* La6FeAs2 (space group P-62m, hexagonal): r2SCAN+rVV10 mean Bader basin volume (La) 26.6 Å³, mean Bader basin volume (Fe) 25.8 Å³, mean Bader basin volume (As) 32.0 Å³
* Na3CuH4 (space group Pmn21): r2SCAN electrons per atom (filled shells, Cu 3d) 9.8, band centre from the valence band top (filled shells, Cu 3d) -1.63 eV, electrons per atom (filled shells, H 1s) 1.5, band centre from the valence band top (filled shells, H 1s) -3.14 eV
* LiIrTl2H6 (space group P-3m1): r2SCAN nearest neighbours (Ir–H) 1.67 Å, nearest neighbours (Li–H) 2.06 Å, nearest neighbours (Tl–H) 2.81 Å
* Y2RuCu3Ga4 (space group P-4m2, tetragonal): r2SCAN mean Bader charge (Y) 1.75 e, mean Bader charge (Ru) -0.81 e, mean Bader charge (Cu) -0.62 e, mean Bader charge (Ga) -0.21 e